Simulation summary

Calculations on hexagonal U2OsAl3 (P63/mmc) with r2SCAN yield a magnetic moment of 0.95 μB per atom.

Calculations on monoclinic LiInPu2Cl8 (P2/m) with r2SCAN+rVV10 yield a magnetic moment of 0.00 μB per atom.

With r2SCAN, we obtain for monoclinic YbWN3 (C2/c) a magnetic moment of 0.00 μB per atom.

Calculations on tetragonal Ti4Mo (I4/m) with r2SCAN yield a magnetic moment of 0.00 μB per atom.

With r2SCAN, we obtain for hexagonal Y7Cu3 (P63mc) a magnetic moment of 0.23 μB per atom.

With r2SCAN+rVV10, we obtain for monoclinic Ag3NpI2Br6 (C2/m) a magnetic moment of 0.00 μB per atom.

With r2SCAN, we obtain for hexagonal NbCrB4 (P6/mmm) a magnetic moment of 0.00 μB per atom.

Calculations on orthorhombic RaPaO3 (Pnma) with r2SCAN yield a magnetic moment of 0.00 μB per atom.

Calculations on monoclinic Ca6Zn2N (P21/c) with r2SCAN yield a magnetic moment of 0.05 μB per atom.

With r2SCAN, we obtain for monoclinic Ta2Se3 (C2/m) a magnetic moment of 0.03 μB per atom.

With r2SCAN, we obtain for tetragonal ZrVGe (P4/nmm) a magnetic moment of 0.00 μB per atom.

With r2SCAN, we obtain for cubic TiNiRhGa (F-43m) a magnetic moment of 0.00 μB per atom.